transition-state theory on r2SCAN+rVV10 predicts that the reaction O-H* + HfCl4 → O-HfCl3* + HCl at a full inhibitor layer of acetylacetone (enol) (bound by Hacac + OH* → C5H7O2* + H2O; 2.5 per nm²) on disordered RuO2 layer on Ru(0001), with 3.8 OH per nm² (a model of ruthenium's native oxide) (1.57 nm² cell, gas at 10 Pa) (remark: not checked against measurements; from a constrained structure, not a true saddle; one patch of a glass that a learned potential made; the true top may be higher; with estimated vibrations) has a Arrhenius activation energy of the reaction from the adsorbed state (250 °C) of 0.72 eV, a log10 of the prefactor of the reaction from the adsorbed state in s⁻¹ (250 °C) of 13.1, a log10 of the rate constant of the reaction from the adsorbed state in s⁻¹ (250 °C) of 6.2 and a log10 of the reaction probability per collision (250 °C) of 0.0.
transition-state theory on ωB97M-V//r2SCAN+rVV10 gives the reaction O-H* + MoO2Cl2 → O-MoO2Cl* + HCl at a full inhibitor layer of HCOOH (bound by HCOOH + OH* → CHO2* + H2O; 4.5 per nm²), less one molecule per cell, on amorphous Al2O3 with 7.2 OH/nm² (1.11 nm² cell, gas at 10 Pa) (remark: not checked against measurements; an unconfirmed saddle; one patch of a glass that a learned potential made; the slab has a lower form; with estimated vibrations) a Arrhenius activation energy of the reaction from the adsorbed state (400 °C) of 1.21 eV, a log10 of the rate constant of the reaction from the adsorbed state in s⁻¹ (400 °C) of 4.2, a log10 of the reverse rate constant in s⁻¹ (400 °C) of 9.2 and a log10 of the reaction probability per collision (400 °C) of -7.7.